Compound & Space group & System & Theory & Result \\
\hline
monoclinic AuSbS2 & Pm, #6 & - & PBEsol+D3 & calculated smallest direct gap 0.612 eV \\
tetragonal Cu2InGaSe4 & I-42m, #121 & - & r²SCANh & calculated smallest direct gap 0.768 eV \\
InGaSTe & P-3m1 & -1% biaxial strain in the (0001) plane & HSE06+D3(BJ) & calculated smallest direct gap 0.419 eV; energy relative to the unstrained cell 1.561 meV/atom; mean in-plane stress, positive in tension -0.959 GPa \\
tetragonal Sr4SSe3 & P4/mmm, #123 & - & r²SCAN & calculated smallest direct gap 2.687 eV \\